| crystal | space group | system | functional | remark | result |
|---|---|---|---|---|---|
| L12 InPt$_3$ | - | +3.6% uniaxial deformation along [001] | PBEsol | - | electronic density of states near the Fermi level (within about 0.2 eV) 0.768 states/eV per atom; Fermi velocity averaged over the Fermi surface 3.803 10⁵ m/s; uniaxial stress σ (positive in tension) 5.909 GPa |
| delafossite CoPdO$_2$ | #166 | under biaxial strain of +1.6% in the (10$\bar{1}$0) plane | r2SCAN | - | electronic density of states near the Fermi level (within about 0.2 eV) 0.138 states/eV per atom; energy difference ΔE with respect to the unstrained lattice 7.526 meV per atom; average in-plane stress (σ$_{xx}$ + σ$_{yy}$)/2 (tensile > 0) 7.357 GPa |
| MnSr$_2$O$_3$ | #71 | - | HSE06 | - | electronic density of states near the Fermi level (within about 0.2 eV) 0.079 states/eV per atom; spin polarization near E$_F$ -4.49 %; polycrystalline shear modulus in the Voigt-Reuss-Hill approximation 63.14 GPa; aggregate Young's modulus Y (VRH) 155.6 GPa; polycrystalline Poisson's ratio ν (Hill average) 0.232; polycrystalline P-wave velocity 5.895 km s⁻¹ |
| HgLiNaF$_6$ | #149 | - | AM05 | - | electronic density of states near the Fermi level (within about 0.2 eV) 1.111 states/eV per atom |
| V$_4$NbMo | #216 | - | WC | doubtful: the average over energy may be far from the value at the Fermi level itself, and can even change the other way | electronic density of states near the Fermi level (within about 0.2 eV) 0.608 states/eV per atom |
| KCsAl2Si2 | P4mm | - | AM05 | - | electronic density of states near the Fermi level (within about 0.2 eV) 0.121 states/eV per atom |
| Pd4AuGaP | P4/mmm | - | HSE06 | doubtful | electronic density of states near the Fermi level (within about 0.2 eV) 0.290 states/eV per atom |
| Hf2Ti2CN | Cmmm | - | PBEsol | - | electronic density of states near the Fermi level (within about 0.2 eV) 0.537 states/eV per atom; polycrystalline shear modulus in the Voigt-Reuss-Hill approximation 118.9 GPa; aggregate Young's modulus Y (VRH) 297.7 GPa; Drude plasma energy ħω_p averaged over directions 3.702 eV; direction-averaged ρλ 14.13 10⁻¹⁶ Ω m²; polycrystalline Poisson's ratio ν (Hill average) 0.252 |
| YLa$_3$O | #221 | - | mBEEF | doubtful | electronic density of states near the Fermi level (within about 0.2 eV) 0.803 states/eV per atom |
| Co$_2$LuGe$_2$ | #139 | - | r2SCAN | - | electronic density of states near the Fermi level (within about 0.2 eV) 0.470 states/eV per atom |
| Ag$_2$ZnCa$_3$ | #123 | - | r2SCAN | - | electronic density of states near the Fermi level (within about 0.2 eV) 0.737 states/eV per atom; Drude plasma energy ħω_p averaged over directions 5.897 eV; basal-plane Drude plasma energy ħω_p 5.837 eV; bare c-axis plasma frequency ω$_p$,c 6.017 eV; direction-averaged ρλ 10.39 10⁻¹⁶ Ω m²; bulk resistivity × MFP, basal plane 10.48 10⁻¹⁶ Ω m² |
| Ta3Pd2 | I4/mmm | -1% biaxial strain in the (001) plane | HSE06 | - | electronic density of states near the Fermi level (within about 0.2 eV) 0.499 states/eV per atom; average in-plane stress (σ$_{xx}$ + σ$_{yy}$)/2 (tensile > 0) -2.953 GPa |
| Sc$_3$Te$_2$Se | #164 | -4.5% [0001] uniaxial strain, lateral dimensions fixed | HSE06 | - | electronic density of states near the Fermi level (within about 0.2 eV) 0.510 states/eV per atom; energy difference ΔE with respect to the unstrained lattice 16.12 meV per atom; uniaxial stress σ (positive in tension) -5.129 GPa |
| CGe$_2$Si$_5$ | #156 | sheared by +0.75% between the [11$\bar{2}$0] and [1$\bar{1}$00] axes | r2SCAN | - | electronic density of states near the Fermi level (within about 0.2 eV) 0.057 states/eV per atom; energy difference ΔE with respect to the unstrained lattice 0.214 meV per atom; shear stress σ$_s$ 0.486 GPa |
| Cu$_2$Pt | #12 | - | r2SCAN | - | electronic density of states near the Fermi level (within about 0.2 eV) 0.445 states/eV per atom |
| LaZr2Ni | P4/mmm | - | optB86b-vdW | - | electronic density of states near the Fermi level (within about 0.2 eV) 1.302 states/eV per atom; Fermi velocity averaged over the Fermi surface 2.515 10⁵ m/s |
| CuBiO$_4$ | #65 | under biaxial strain of +1% in the (001) plane | PBEsol | - | electronic density of states near the Fermi level (within about 0.2 eV) 0.393 states/eV per atom; energy difference ΔE with respect to the unstrained lattice 1.655 meV per atom; average in-plane stress (σ$_{xx}$ + σ$_{yy}$)/2 (tensile > 0) 2.216 GPa |
| Mo$_2$TaC | #194 | - | OFR2 | - | electronic density of states near the Fermi level (within about 0.2 eV) 0.742 states/eV per atom |
| NiCu$_5$ | #123 | - | AM05 | - | electronic density of states near the Fermi level (within about 0.2 eV) 0.473 states/eV per atom |
| Al$_3$Cu$_3$NbTa | #99 | under biaxial strain of -1.5% in the (001) plane | HSEsol | - | electronic density of states near the Fermi level (within about 0.2 eV) 0.324 states/eV per atom; energy difference ΔE with respect to the unstrained lattice 5.210 meV per atom; average in-plane stress (σ$_{xx}$ + σ$_{yy}$)/2 (tensile > 0) -3.951 GPa |
| NbMo | Imma | - | PBEsol | - | electronic density of states near the Fermi level (within about 0.2 eV) 0.585 states/eV per atom; Fermi velocity averaged over the Fermi surface 6.765 10⁵ m/s; polycrystalline shear modulus in the Voigt-Reuss-Hill approximation 87.63 GPa; aggregate Young's modulus Y (VRH) 233.5 GPa; energy relative to the CsCl-type phase 8.54 meV per atom; polycrystalline Poisson's ratio ν (Hill average) 0.333 |
| Au3Al | P4/mmm | - | vdW-DF-cx | - | electronic density of states near the Fermi level (within about 0.2 eV) 0.333 states/eV per atom |
| CsCl-type RuV | - | - | r2SCAN | - | electronic density of states near the Fermi level (within about 0.2 eV) 1.526 states/eV per atom; Fermi velocity averaged over the Fermi surface 3.161 10⁵ m/s |
| Mg5Cu3 | Cmmm | on the lattice of Mg5Au3 | HISS | - | electronic density of states near the Fermi level (within about 0.2 eV) 0.283 states/eV per atom |
| Sc$_4$BS$_3$ | #65 | - | r²SCAN+rVV10 | - | electronic density of states near the Fermi level (within about 0.2 eV) 0.245 states/eV per atom |
| ZnMoTi$_2$ | #225 | - | vdW-DF2 | - | electronic density of states near the Fermi level (within about 0.2 eV) 1.099 states/eV per atom; Fermi velocity averaged over the Fermi surface 2.723 10⁵ m/s |
| 2H-NbSe2 | P63/mmc | - | GFN1-xTB (tight binding) | - | electronic density of states near the Fermi level (within about 0.2 eV) 1.508 states/eV per atom |
| rhombohedral Bi | R-3m | -1.5% uniaxial strain along [1-100] | HSE12s | - | electronic density of states near the Fermi level (within about 0.2 eV) 0.051 states/eV per atom; energy difference ΔE with respect to the unstrained lattice 1.424 meV per atom; uniaxial stress σ (positive in tension) -0.822 GPa |
| Ag$_3$YMg$_2$ | #123 | lattice fixed to that of Mg$_2$YPd$_3$ | optB88-vdW | - | electronic density of states near the Fermi level (within about 0.2 eV) 0.565 states/eV per atom |
| ordered Mg$_{0.5}$Cd$_{0.5}$Cu | #225 | lattice fixed to that of MgCu$_2$In | r2SCAN | - | electronic density of states near the Fermi level (within about 0.2 eV) 0.262 states/eV per atom; Fermi velocity averaged over the Fermi surface 13.02 10⁵ m/s |
| Al$_2$CuZnPt$_4$ | #65 | - | LDA | - | electronic density of states near the Fermi level (within about 0.2 eV) 0.211 states/eV per atom |
| Ni$_5$Ge | #65 | - | r2SCAN | - | electronic density of states near the Fermi level (within about 0.2 eV) 0.828 states/eV per atom; spin polarization near E$_F$ -56.43 %; maximum site-projected spin moment 0.503 Bohr magnetons |